{"formula": "AgCuO₂", "sg": "C2/m, monoclinic", "xc": "r²SCAN", "energy above the convex hull of competing phases [meV atom⁻¹]": 28, "total density of states (TDOS) at EF [per eV per atom]": 0.15}